Calculated properties

Compound; Symmetry; System; Method; Remark; Isotropic ¹⁷O hyperfine coupling a [MHz]; Axial ¹⁷O hyperfine coupling b (A∥ = a + 2b) [MHz]; Quadrupole coupling eQVzz/h of ¹⁷O [MHz]; Net spin on the atom (in its Voronoi cell) [electrons]
alpha-quartz SiO2; P3221; As on Si's site next to C on Si's site, charge 0, spin 1/2, about C1 symmetry, nucleus: O with 1 C at 1.38 Å and 1 As at 1.90 Å, 1.9 Å from the atom with the most spin; PBEsol on HSE06 geometries; this charge is never the stable one; -78.4; -45.6; -8.87; 0.257